Computed values

When the (100) surface of YCo2BGe (space group I4mm, tetragonal) (3.7 Å film) is calculated with DFT (PBEsol), the vacuum work function is 3.93 eV.

We ran HISS on the (10-11) surface of Nb3N2 (space group R-3c) (6.5 Å film) and found that its vacuum work function is 3.17 eV.

When a sheet of MoReS3Te (space group Pmn21) (2 layers) is calculated with vdW-DF-cx (remark: doubtful), the vacuum work function is 4.35 eV.

When the (100) surface of Zr5NO2 (space group C2/c, monoclinic) (10.1 Å film) is calculated with r2SCAN+rVV10, the vacuum work function is 3.29 eV.